Computed values

[LAK on r2SCAN geometries] amorphous InGaZnO4 (cooled at 3 K/ps), O atom (neighbours In at 2.08 Å (which has 5 O), Zn at 2.10 Å (5 O), In at 2.13 Å (5 O); 2.58 Å from the defect) at an O vacancy (charge +1; the missing O was bonded to 2 In, 1 Ga and 1 Zn; nearest metals Zn at 1.8 Å, In at 2.0 Å, Ga at 2.1 Å, In at 3.1 Å and Ga at 3.6 Å) (remark: not checked against measurements; a learned potential made the glass; it may ionize in a larger cell; this form is never the stable one in HSE06): isotropic component of the ¹⁷O hyperfine tensor = -35.3 MHz, smallest-magnitude ¹⁷O A-tensor principal component = -24.7 MHz, ¹⁷O HFC tensor principal value of intermediate magnitude = -25.1 MHz, largest-magnitude ¹⁷O A-tensor principal component = -56.0 MHz